Calculated properties

- GaInSeS2 (space group Cmc2_1): r2SCAN+rVV10 rms vibrational amplitude of Se in the a direction at 298 K 0.093 angstrom, root-mean-square displacement of selenium atoms along b at 298 K 0.106 angstrom, √⟨u_c²⟩ of Se at 298 K 0.106 angstrom, rms vibrational amplitude of S in the a direction at 298 K 0.104 angstrom, root-mean-square displacement of sulfur atoms along b at 298 K 0.113 angstrom, √⟨u_c²⟩ of S at 298 K 0.095 angstrom
- In2ZnTe2Se2 (space group C2): r2SCAN+rVV10 rms vibrational amplitude of Te in the a direction at 298 K 0.113 angstrom, root-mean-square displacement of tellurium atoms along b at 298 K 0.123 angstrom, √⟨u_c²⟩ of Te at 298 K 0.116 angstrom, rms vibrational amplitude of Se in the a direction at 298 K 0.112 angstrom, root-mean-square displacement of selenium atoms along b at 298 K 0.118 angstrom, √⟨u_c²⟩ of Se at 298 K 0.119 angstrom
- NaCu(SO4)F (space group C2/c): DFT-r2SCAN rms vibrational amplitude of F in the a direction at 298 K 0.157 angstrom, root-mean-square displacement of fluorine atoms along b at 298 K 0.096 angstrom, √⟨u_c²⟩ of F at 298 K 0.085 angstrom
- NiFeTa4O12 (space group Cmmm): r2SCAN+U rms vibrational amplitude of Ni in the a direction at 298 K 0.071 angstrom, root-mean-square displacement of nickel atoms along b at 298 K 0.071 angstrom, √⟨u_c²⟩ of Ni at 298 K 0.063 angstrom, rms vibrational amplitude of Fe in the a direction at 298 K 0.074 angstrom, root-mean-square displacement of iron atoms along b at 298 K 0.076 angstrom, √⟨u_c²⟩ of Fe at 298 K 0.067 angstrom
- KV(HPO3)2 (space group Cmc21): r2SCAN+U rms vibrational amplitude of H in the a direction at 298 K 0.176 angstrom, root-mean-square displacement of hydrogen atoms along b at 298 K 0.177 angstrom, √⟨u_c²⟩ of H at 298 K 0.121 angstrom, rms vibrational amplitude of P in the a direction at 298 K 0.075 angstrom, root-mean-square displacement of phosphorus atoms along b at 298 K 0.077 angstrom, √⟨u_c²⟩ of P at 298 K 0.092 angstrom
- Zn2NiV3O8 (space group C2): r2SCAN+U rms vibrational amplitude of V in the a direction at 298 K 0.068 angstrom, root-mean-square displacement of vanadium atoms along b at 298 K 0.064 angstrom, √⟨u_c²⟩ of V at 298 K 0.065 angstrom, rms vibrational amplitude of O in the a direction at 298 K 0.073 angstrom, root-mean-square displacement of oxygen atoms along b at 298 K 0.072 angstrom, √⟨u_c²⟩ of O at 298 K 0.072 angstrom
- PtS2O6F2 (space group P-3): r2SCAN+rVV10 √⟨u_c²⟩ of Pt at 298 K 0.127 angstrom, r.m.s. amplitude of thermal vibration of Pt transverse to the c-axis at T = 298 K 0.109 angstrom, √⟨u_c²⟩ of S at 298 K 0.122 angstrom, r.m.s. amplitude of thermal vibration of S transverse to the c-axis at T = 298 K 0.120 angstrom, √⟨u_c²⟩ of O at 298 K 0.174 angstrom, r.m.s. amplitude of thermal vibration of O transverse to the c-axis at T = 298 K 0.138 angstrom
- Cu2ZnSiTe2Se2 (space group C2): DFT-r2SCAN rms vibrational amplitude of Se in the a direction at 298 K 0.093 angstrom, root-mean-square displacement of selenium atoms along b at 298 K 0.097 angstrom, √⟨u_c²⟩ of Se at 298 K 0.097 angstrom